When orthorhombic Sc5Te2 in Cmcm is calculated with r²SCAN+rVV10, the formation energy per atom is -0.77 eV per atom.

We ran r²SCAN+rVV10 on Sr3SiCl2 in Immm and found that its formation energy per atom is -1.67 eV per atom.

We ran r²SCAN+rVV10 on orthorhombic Pr3GaO6 in Cmc21 and found that its formation energy per atom is -3.30 eV per atom.

When β-Dy2B4O9 is calculated with DFT (r2SCAN), the formation energy per atom is -3.12 eV per atom.

We ran r²SCAN+rVV10 on orthorhombic Pd6Se in Pnma and found that its formation energy per atom is -0.04 eV per atom.

We ran DFT (r2SCAN) on pyrophanite (MnTiO3) in R-3 and found that its formation energy per atom is -2.83 eV per atom. Measurements on it find a formation enthalpy of -1359 kJ/mol (hexagonal, 298 K).

We ran DFT (r2SCAN) on orthorhombic Hf2Ni3Si4 in Cmce and found that its formation energy per atom is -0.76 eV per atom.

When rhombohedral Cu3Sn3S8 in R-3m is calculated with r²SCAN+rVV10, the formation energy per atom is -0.46 eV per atom.

We ran r²SCAN+U on kieserite-type NiSeO4·H2O and found that its formation energy per atom is -1.06 eV per atom.

When cubic Y4Ge3 in I-43d is calculated with r²SCAN+rVV10, the formation energy per atom is -1.03 eV per atom.

When weberite Naples yellow in Ima2 is calculated with hybrid DFT (HSE06), the formation energy per atom is -1.32 eV per atom.

We ran DFT (r2SCAN) on orthorhombic cesium tungstate in Pnma and found that its formation energy per atom is -2.38 eV per atom.